Computed values

transition-state theory on r2SCAN+rVV10 (no better than guessing on published processes) gives the initial uptake of (1-ethyl-1,4-cyclohexadiene)(ethylbenzene)ruthenium after the inhibitor (dimethylamino)trimethylsilane (100 Pa; a full layer wherever it stays) on clean ruthenium (0001) versus OH-terminated amorphous SiO2 (4.1 OH/nm²) (gas-phase precursor at a pressure of 10 Pa) (remark: this method missed its lab check on sticking probabilities; first steps on ideal surfaces, not a film's selectivity; one patch of a glass that a learned potential made; the limits are for a further step that takes 1 s or no time; the reference surface relaxed to a lower form; the slab has a lower form; this approach missed its lab check on selectivity; uptake on Ru(0001) is rough; uptake on SiO2 is rough) a lower limit of log10 of the uptake-rate ratio Ru(0001)/SiO2 at 150 °C of 15.2, a lower limit of log10 of the uptake-rate ratio Ru(0001)/SiO2 at 250 °C of 12.7, an upper limit of log10(R_Ru(0001)/R_SiO2) for uptake at 150 °C of 18.7 and an upper limit of log10(R_Ru(0001)/R_SiO2) for uptake at 250 °C of 16.0.